formula, space group, method, result
Ca3C3Se, P3m1, r2SCAN meta-GGA, m_e* 1.40 m_0
Ba3FeRhO6, R-3c, r2SCAN+U, effective mass of conduction electrons within the a–b plane 30 m_0; electron mass parallel to the c-axis 36 m_0